According to PBEsol, Ag1 Hf2 N3 (space group R-3m, no. 166) has an a-axis lattice constant of 3.266 angstrom, a c of 26.21 angstrom, a D_calc of 10.43 g/cm^3, an average distance from each atom to its closest neighbor of 2.120 angstrom and a shortest interatomic distance d_min of 2.065 angstrom.

At the PET-OMat-S (machine-learned potential) level, As3 Ga6 N1 P2 (space group P31m, no. 157) shows an E_f of -0.3 eV per atom.

According to r2SCAN, Al_P (q = 0) (site 1 of 3) in Al4 As1 P3 (space group Pm, no. 6) (32-atom supercell, referenced to the pure elements) has a formation energy of 4.7 eV.

According to PBE, Cd_In in CuPt-ordered InAlP₂ (1-in-13 replacement) has an a-axis lattice constant of 4.038 angstrom, a c of 19.94 angstrom, a mean dopant-site bond length (CN = 4) of 2.538 angstrom and a volume change per atom of -0.183 %.